First-principles data

Calculations on tetragonal RuPdGe (P4/nmm, tetragonal) with LDA yield a cell volume per atom of 15 A^3/atom.